a free-standing (100) film of 6 cation layers cut from antipolar orthorhombic (Pbca) HfO2, indexed on a 10.0 × 5.2 × 5.0 Å cell, with 2 × (O replaced by 2 F) on each face per 26 Å² cell
functional: r²SCAN+rVV10
remark: not checked against measurements
tensile surface stress along the 5.04 Å in-plane lattice vector (compression negative): 1.22 N/m
surface stress in the in-plane direction orthogonal to the 5.04 Å edge of the surface cell (positive values tensile): 2.36 N/m
magnitude of the shear component of the surface stress along the 5.04 Å axis: 0.00 N/m

free-standing (101) slab of polar orthorhombic (Pca21) Hf0.5Zr0.5O2 with 8 cation layers, polar axis c, Hf and Zr in alternate planes, with 1 × (F⁻ added on the positive face and O replaced by F on the negative face) per 37 Å² cell
functional: r²SCAN+rVV10
remark: not checked against measurements
tensile surface stress along the 5.04 Å in-plane lattice vector (compression negative): 0.37 N/m
surface stress in the in-plane direction orthogonal to the 5.04 Å edge of the surface cell (positive values tensile): 5.20 N/m
magnitude of the shear component of the surface stress along the 5.04 Å axis: 0.39 N/m